Crystal & Symmetry & Case & Functional & Remark & Result \\
\hline
Co$_{7}$Ru & Amm2 & uniaxial strain ε = +2% along [010] & SevenNet-l3i5 (machine-learned potential) & - & E(ε) − E(0) 3.860 meV/atom; σ$_{uniaxial}$ (tensile > 0) 5.383 GPa \\
NiFeB$_{2}$ & Pmc2$_{1}$ & +2.25% equibiaxial strain in (001), other strain components zero & PBEsol & - & E(ε) − E(0) 16.96 meV/atom; average in-plane stress (tensile positive) 15.11 GPa \\
β-silicon nitride & P6$_{3}$/m & ε$_{biax}$ = +1.2% in the (0001) plane & GFN1-xTB (tight binding) & - & E(ε) − E(0) 4.149 meV/atom; average in-plane stress (tensile positive) 4.820 GPa \\
ordered Sn$_{0.125}$Ge$_{0.875}$ & Pmm2 & ε$_{biax}$ = -1.6% in the (001) plane & GFN1-xTB (tight binding) & - & E(ε) − E(0) 4.963 meV/atom; average in-plane stress (tensile positive) -1.895 GPa \\
GeSi$_{2}$O$_{6}$ & C222 & uniaxial strain ε = -2.25% along [001] & PBEsol & - & E(ε) − E(0) 1.778 meV/atom; σ$_{uniaxial}$ (tensile > 0) -1.658 GPa \\
21R-SiC & R3m & -3% uniaxial strain along [1-100], other dimensions held & EDIP (force field) & - & E(ε) − E(0) 13.17 meV/atom; σ$_{uniaxial}$ (tensile > 0) -13.75 GPa \\
GaZn$_{3}$ & Immm & ε$_{biax}$ = +2% in the (001) plane & PBE & doubtful & E(ε) − E(0) 3.778 meV/atom \\
carbon & - & isolated sheet, strained -0.8% along both in-plane axes & LCBOP (force field) & - & E(ε) − E(0) 4.372 meV/atom; mean normal membrane stress (tension positive) -3.425 N/m \\
GaTe & - & sheet, -1.2% biaxial strain in its plane & MACE-MPA-0 (machine-learned potential) & - & E(ε) − E(0) 2.368 meV/atom; mean normal membrane stress (tension positive) -0.873 N/m \\
CuAlAsBr & I212121 & -0.8% biaxial strain in the (001) plane & PBE & - & E(ε) − E(0) 0.859 meV/atom; average in-plane stress (tensile positive) -0.634 GPa \\
PtCoFe$_{6}$ & P4/mmm & ε$_{biax}$ = +0.5% in the (001) plane & PET-OMat-S (machine-learned potential) & - & E(ε) − E(0) 0.316 meV/atom; average in-plane stress (tensile positive) 0.828 GPa \\
ordered W$_{0.5}$Mo$_{0.5}$Ge$_{0.5}$Si$_{1.5}$ & Amm2 & uniaxial strain ε = -1.5% along [010] & CHGNet 0.3.0 (machine-learned potential) & - & E(ε) − E(0) 0.945 meV/atom; σ$_{uniaxial}$ (tensile > 0) -1.383 GPa \\
ordered Ga$_{0.125}$Al$_{0.875}$As & P$\bar{4}$m2 & ε$_{biax}$ = +2% in the (001) plane & PBE & - & E(ε) − E(0) 6.002 meV/atom; average in-plane stress (tensile positive) 2.003 GPa \\
InGa2AlP4 & Pm & +2% uniaxial strain along [001], other dimensions held & MACE-MPA-0 (machine-learned potential) & - & E(ε) − E(0) 3.609 meV/atom; σ$_{uniaxial}$ (tensile > 0) 2.554 GPa \\
rock-salt tantalum carbide & - & ε$_{biax}$ = -1% in the (001) plane & PET-OMat-S (machine-learned potential) & - & E(ε) − E(0) 5.453 meV/atom; average in-plane stress (tensile positive) -8.003 GPa \\
In$_{2}$Cu$_{3}$ScO$_{6}$ & C2/m & uniaxial strain ε = -2.25% along [100] & PBE & - & E(ε) − E(0) 3.993 meV/atom; σ$_{uniaxial}$ (tensile > 0) -3.922 GPa \\
Ga3Al3NAs5 & Pmm2 & +1.6% biaxial strain in the (001) plane, other dimensions held & GFN1-xTB (tight binding) & - & E(ε) − E(0) 4.700 meV/atom; average in-plane stress (tensile positive) 2.111 GPa \\
indium arsenide & - & -4.5% equibiaxial strain in (001), other strain components zero & GFN1-xTB (tight binding) & - & E(ε) − E(0) 44.62 meV/atom; average in-plane stress (tensile positive) -6.293 GPa \\
ordered Sn$_{0.2}$Si$_{0.3}$Ge$_{0.5}$ & I$\bar{4}$m2 & ε$_{biax}$ = -1.5% in the (100) plane & MACE-MPA-0 (machine-learned potential) & - & E(ε) − E(0) 4.015 meV/atom; average in-plane stress (tensile positive) -1.787 GPa \\
Ru$_{3}$Ta & Pm$\bar{3}$m & uniaxial strain ε = +1% along [110] & r2SCAN & doubtful: the k-mesh, or the interpolation on it, may be too coarse & E(ε) − E(0) 1.475 meV/atom; σ$_{uniaxial}$ (tensile > 0) 3.465 GPa \\
Pd$_{2}$Pt & I4/mmm & uniaxial strain ε = -2% along [100] & EAM (force field) & - & E(ε) − E(0) 3.811 meV/atom; σ$_{uniaxial}$ (tensile > 0) -4.277 GPa \\
Mn5FeSn2 & Amm2 & +2.4% biaxial strain in the (010) plane, other dimensions held & PET-OMat-S (machine-learned potential) & - & E(ε) − E(0) 11.89 meV/atom; average in-plane stress (tensile positive) 4.797 GPa \\
Al$_{2}$Co$_{2}$Ti$_{3}$ & C2/m & ε$_{biax}$ = -1.5% in the (001) plane & MACE-MPA-0 (machine-learned potential) & - & E(ε) − E(0) 3.559 meV/atom; average in-plane stress (tensile positive) -2.599 GPa \\
Zn$_{2}$Mg$_{5}$O$_{7}$ & R$\bar{3}$m & uniaxial strain ε = +3% along [11$\bar{2}$0] & rigid-ion Morse (force field) & - & E(ε) − E(0) 6.471 meV/atom; σ$_{uniaxial}$ (tensile > 0) 7.195 GPa \\
ordered Sn$_{0.25}$Si$_{0.75}$ & P3m1 & ε$_{biax}$ = -0.8% in the (0001) plane & PW91 & - & E(ε) − E(0) 1.429 meV/atom; average in-plane stress (tensile positive) -1.249 GPa \\
zirconium germanate & I$\bar{4}$m2 & ε$_{biax}$ = -1.5% in the (110) plane & LDA & - & E(ε) − E(0) 4.062 meV/atom; average in-plane stress (tensile positive) -3.492 GPa \\
trirutile Cr$_{2}$TeO$_{6}$ & - & ε$_{biax}$ = +0.75% in the (001) plane & PBE & not the ground state; doubtful & E(ε) − E(0) 1.111 meV/atom \\
Sr3CrN3 & P63/m & +2% uniaxial strain along [0001] & SevenNet-l3i5 (machine-learned potential) & - & E(ε) − E(0) 0.411 meV/atom; σ$_{uniaxial}$ (tensile > 0) 0.289 GPa \\
ZnSnSb2 & I-42d & +0.8% uniaxial strain along [001] & PBEsol & - & E(ε) − E(0) 0.261 meV/atom; σ$_{uniaxial}$ (tensile > 0) 0.367 GPa \\
zinc tungstate & P2/c & uniaxial strain ε = +1.5% along [100] & MACE-MPA-0 (machine-learned potential) & - & E(ε) − E(0) 1.072 meV/atom; σ$_{uniaxial}$ (tensile > 0) 1.977 GPa \\
4H-copper & P6$_{3}$/mmc & uniaxially strained by +1.5% along [11$\bar{2}$0], zero transverse strain & GFN1-xTB (tight binding) & - & E(ε) − E(0) 1.029 meV/atom; σ$_{uniaxial}$ (tensile > 0) 1.447 GPa \\
ZrTa5C6 & P-3m1 & -1% biaxial strain in the (0001) plane & PET-OMat-S (machine-learned potential) & - & E(ε) − E(0) 3.892 meV/atom; average in-plane stress (tensile positive) -5.494 GPa \\